Simulation summary

Within r2SCAN, an O atom (bonded to 2 In and 1 Zn; 2.71 Å from the defect) at interstitial H (charge -1; as H on metal; nearest metals Zn at 1.7 Å, In at 1.9 Å, Zn at 2.7 Å, Ga at 2.9 Å and Zn at 3.4 Å) in In-Ga-Zn oxide (amorphous, 1:1:2 metal atomic ratio) (remark: such values missed their lab check; a learned potential made the glass; usually not the lowest form at this charge; includes a lasting rearrangement of the glass) is found to have a ¹⁷O C_Q of 5.03 MHz and an EFG asymmetry parameter η of 0.19. Within HSE06 on r²SCAN geometries, an O atom (bonded to 2 Ga and 2 Zn; 3.58 Å from the defect) at interstitial H (charge +1; as a hydroxyl; nearest metals Zn at 2.4 Å, Ga at 2.5 Å, Ga at 2.5 Å, In at 2.6 Å and In at 3.0 Å) in low-density amorphous InGaZnO4 (5.53 g/cm³) (remark: such values missed their lab check; a learned potential made the glass) is found to have a ¹⁷O C_Q of 3.79 MHz. Within r2SCAN, an O atom (bonded to 2 In and 1 Ga; 3.07 Å from the defect) at interstitial H (charge -1; as a hydroxyl; nearest metals Ga at 2.4 Å, In at 2.6 Å, In at 2.7 Å, In at 2.8 Å and In at 3.2 Å) in In-Ga-Zn oxide (amorphous, 4:1:1 metal atomic ratio) (remark: such values missed their lab check; a learned potential made the glass; metals trap two of the electrons, and in HSE06 such forms are almost never as stable as charge +1; includes a lasting rearrangement of the glass) is found to have a ¹⁷O C_Q of 5.71 MHz and an EFG asymmetry parameter η of 0.14. An O atom (bonded to 3 In and 1 Ga; 3.12 Å from the defect) at an O vacancy holding one H (charge +1; as H on metal; the missing O was bonded to 2 In and 1 Ga; nearest metals Ga at 1.9 Å, In at 2.0 Å, In at 2.1 Å, Ga at 3.4 Å and In at 3.6 Å) in amorphous In-Ga-O with In:Ga = 2:1 was studied in r2SCAN (remark: such values missed their lab check; a learned potential made the glass), where its ¹⁷O C_Q equals -1.19 MHz and its EFG asymmetry parameter η equals 0.47.